Simulation summary

Formula, Space group, Case, Theory, Remark, Result
IGZO, No. 10, "N_O-Vac_O, cation-ordered structure, O site coordinated by 2 Ga + 2 Zn (mean distance 1.99 Å) and O site coordinated by 2 Ga + 2 Zn (mean distance 1.99 Å), total magnetic moment 1 μB for q = +2 and 0 μB for q = +1, metastable configuration at q = +2", DD-r²SCAN + one-dimensional multiphonon theory with HSE06 coupling, "the pair isn't bound at some charges; such values missed their lab check badly, and real capture can be far faster", direct multiphonon capture cross-section at 300 K (hole capture at charge +1) 2.7e-18 cm²
"aqueous conversion of [Zn(C4H4O5)(H2O)5] (octahedral, singlet, ligand bound by 1 carboxyl O, protonated at alcohol O) to [Zn(C4H4O5)(H2O)3] (octahedral, singlet, ligand bound by 1 alcohol OH and 2 carboxyl O, protonated at coordinated alcohol O)", -, "balanced by liquid water; ligand, in any protonation state: L-malate", r²SCAN-D4/SMD//B3LYP-D4 with no outer waters, not checked against measurements, standard Gibbs energy change at 25 °C -0.4 kJ/mol
N in hcp Ru at the symmetric tilt grain boundary with boundary plane (10-13) and rotation axis [1-210], -, 1 solute atom per 0.67 nm², DFT (r2SCAN), not checked against measurements; the host has moments that may be an artifact, free-surface segregation energy from an interstitial site in bulk Ru (negative if bound) (solute at its most stable site on either fracture surface) -2.63 eV
Ir(111) surface with a 1/4 ML (2×2) oxygen overlayer in fcc hollow sites, -, "O atom (in CHO; bonded to C, and to Ir of the surface) of reacted HCHO (split into CHO (on Ir and O) and H (on Ir)), areal coverage of 0.98 per square nanometer", r²SCAN+rVV10, other products may be lower, bond length O-C 1.26 Å; bond length O-Ir (to the surface) 2.08 Å; height above the adsorbate-free surface's top heavy atom 0.9 Å
β-Si3N4, P63/m, "Hf on Si's site, net spin 1 μB at charge -1 and 0 μB at charge -2", HISS + one-dimensional multiphonon theory with HSE06 coupling, "such values missed their lab check badly, and real capture can be far faster", direct multiphonon capture cross-section at 300 K (electron capture at charge -1) 2.7e-17 cm²
gaseous PhNMe2⁺, -, "doublet, cation of: N,N-dimethylaniline", ωB97X-D3(BJ), -, zero-point energy 4.768 eV
"amorphous mixed oxide of indium, gallium and zinc in the atomic proportions 2:1:1", -, "O atom (bonded to 3 In; 3.94 Å from the defect) at interstitial H (charge -1; as H on metal; nearest metals In at 1.7 Å, Zn at 2.3 Å, Ga at 3.0 Å, In at 3.4 Å and In at 3.4 Å)", DFT (r2SCAN), "not checked against measurements; a learned potential made the glass; usually not the lowest form at this charge; without the cell's charged background, about 0.2 eV higher per unit of positive charge; with the core hole its sign may differ", initial-state O 1s binding-energy shift (relative to its element's mean in the defect-free film) -0.76 eV; initial-state O 1s binding-energy shift (relative to the same atom without the defect) -0.10 eV
aqueous cleavage of the Si-As bond of Si(OH)3-AsH2 (a cluster model of arsenic-doped silicon) by water, -, "microsolvated by 3 additional waters, in pure water, associative channel, not the lowest located", PBE0-D3(BJ)/SMD//B3LYP-D4, this method missed its lab check, Gibbs energy barrier at 25 °C (largest rise from the reactants or any minimum reached first) 71.2 kJ/mol
gas-phase reaction TiI4 + H2 → TiHI3 + HI, -, -, transition-state theory on CCSD(T)//PBE0-D3(BJ), not checked against measurements, log10 of the rate per molecule in s⁻¹ under 100 Pa of the co-reactant (200 °C) -13.9; log10 of the rate per molecule in s⁻¹ under 100 Pa of the co-reactant (300 °C) -10.6; log10 of the rate per molecule in s⁻¹ under 100 Pa of the co-reactant (400 °C) -8.3
gaseous PtBr, -, name: platinum monobromide, ωB97M-V//ωB97X-D3(BJ), "not checked against measurements; unsure, as CCSD(T) disagrees; includes a large, rough spin-orbit shift", vertical electron affinity 2.04 eV; adiabatic electron affinity 2.04 eV; anion vertical detachment energy 2.04 eV
splitting of SiClN(CH3)2* into N(CH3)2* and SiCl* on the tetragonal WSi2(112) surface with silicon as the outermost layer, -, -, rev-vdW-DF2, -, N-Si distance in the transition state (breaking bond) 2.51 Å; magnitude of the transition state's imaginary frequency (rigid slab) 44 cm-1; net Bader charge on the adsorbate in the transition state -0.76 e; zero-point correction to the forward barrier -0.04 eV
nickel monoaluminide, No. 221, B trapped at a vacancy of Ni, r²SCAN+rVV10 on rescaled r²SCAN geometries, not checked against measurements, log10 of the vacancies per host atom needed to trap half of the B (100 °C) -20.4; log10 of the vacancies per host atom needed to trap half of the B (400 °C) -11.7; log10 of the vacancies per host atom needed to trap half of the B (800 °C) -7.7
gaseous NbCl4(OtBu), -, -, PBE0-D3(BJ), -, dipole moment 5.22 D; HOMO energy -8.33 eV; calculated HOMO-LUMO gap 4.64 eV; zero-point energy 344.3 kJ/mol; standard entropy at 298 K 518 J/(mol K); harmonic wavenumber of the strongest infrared band 1041 cm-1
zinc-blende InAs, F-43m, "Zn on In's site, charge -1, no free-carrier scattering, 1e20 defects/cm³, 300 K, relaxation-time approximation", r²SCAN + T-matrix and Boltzmann transport, this method missed its lab check on dopants that give free carriers; the defect's scattering is probably a little low; the change in the bonds probably reaches beyond the atoms calculated; the host's gap nearly or wholly closes in this functional, phonon frequency (below which 50% of the heat is carried) 1.1 THz; phonon mean free path (below which 50% of the heat is carried) 400 nm
amorphous gallium zinc oxide (Ga:Zn = 1:1 in atomic ratio) with interstitial oxygen, -, "at a site where it rests at charge 0 as a peroxide ion, with O bonded to Ga at 1.94 Å, Zn at 2.05 Å, Zn at 2.06 Å, and O bonded to Zn at 1.95 Å, Zn at 2.33 Å, Zn at 2.41 Å", HISS, "a learned potential made the glass; not checked against measurements, and a related check on crystals missed; one site in one model", transition level below conduction band (0/-2) 1.77 eV; transition level above valence band (0/-2) 1.69 eV
polar Pca2₁ Hf0.5Zr0.5O2 with cation-site fractions of 3.12% Ge and 3.12% Ti, -, "fully relaxed, one Hf15Zr15GeTiO64 special quasirandom structure (SQS), single-domain, x_1 along the long axis and x_3 along P, with P referenced to fluorite", r²SCAN+rVV10, not checked against measurements, piezoelectric constant e33 -1.86 C/m²; piezoelectric constant e31 -2.60 C/m²; piezoelectric constant e32 -2.04 C/m²; piezoelectric constant e15 -0.46 C/m²; piezoelectric constant e24 0.80 C/m²
"freestanding HfO2 membrane with (101) faces and 7 cation layers, derived from the polar oIII polymorph (Pca2_1)", -, "polar along c, both faces bare", r²SCAN+rVV10, not checked against measurements; it may have no barrier to the lower form; only metastable, mean bond length of O bound to 2 cations (at the polarization's positive face) 2.00 Å; mean Bader charge of O bound to 2 cations (at the polarization's positive face) -1.26 e; mean bond length of O bound to 3 cations (at the polarization's positive face) 2.13 Å; mean Bader charge of O bound to 3 cations (at the polarization's positive face) -1.32 e
amorphous SiO2 with 4.1 OH per 100 Å² of surface, -, "tricarbonyl(trimethylenemethane)ruthenium adsorbed on a full inhibitor layer of benzotriazole (bound by benzotriazole + OH* → C6H4N3* + H2O; 2.1 per nm²), slab cell with a surface area of 1.45 nm²", transition-state theory on rev-vdW-DF2//r²SCAN+rVV10, not checked against measurements; one patch of a glass that a learned potential made; the slab has a lower form; with estimated vibrations, Arrhenius activation energy of molecular desorption (250 °C) 0.60 eV; log10 of the rate constant of molecular desorption in s⁻¹ (150 °C) 10.4; log10 of the rate constant of molecular desorption in s⁻¹ (250 °C) 11.8; log10 of the rate constant of molecular desorption in s⁻¹ (350 °C) 12.7
H_i in a-In-Ga-Zn-O (In:Ga:Zn = 4:2:3), -, "168-atom model no. 6, EF = E_CBM, chemical potential from ½H2", HSE06 (relaxed in HSE06), "a learned potential made the glass; the activation energy is too high, to judge by measurements", lowest formation energy plus long-range migration barrier (charge +1) 0.13 eV
HfZrO4, Pc, "Cu on Hf's site, net spin 3 μB at charge +2 and 4 μB at charge +1, in a metastable form at charge +2", DD-r²SCAN, the same atoms are lower as another defect; may be a broken-symmetry spin state; one charge is never the lowest (negative U); the spin is unsure; such values missed their lab check, vertical emission energy if radiative (electron capture at charge +2) 4.24 eV
titanium disilicide, No. 70, Mo_i center, RPBE on r²SCAN geometries, not checked against measurements; it pushes an atom of Ti off its site, solution energy (against bulk Mo) 2.68 eV
Σ21 (541)[-111] symmetric tilt grain boundary in diamond-cubic Si, -, -, DFT (r2SCAN), "from thin grains and few k-points, so it can be tenths of an eV off; the cell has a built-in field; may depend on the cell's size", highest occupied level relative to the bulk valence band maximum -0.06 eV; lowest empty level relative to the bulk conduction band minimum 0.20 eV
"first TS of the aqueous Al(OH)2(H2O)-NHAl(OH)2(H2O) + H2SO4 reaction (Al-N bond breaking, cluster model of AlN)", -, "3 further explicit waters, etchant at 1 mol/L, its parts already together, a path on which the metal first binds the new group; at this point: Al-O forms and H transfer", B3LYP-D4/C-PCM, -, Al-N distance (bond to the leaving group) 1.904 Å; magnitude of the imaginary frequency 63 cm-1; Al-O distance (forming bond) 2.816 Å; angle between the forming bond and the bond to the leaving group 79 degrees
reaction Al(N(CH3)2)(CH3)2* → Al(N(CH3)2)(CH3)* + CH3* on Al-terminated γ-TiAl(110), -, -, RPBE//rev-vdW-DF2, this method puts whole depositions too far uphill, reaction energy (each species adsorbed separately) -0.26 eV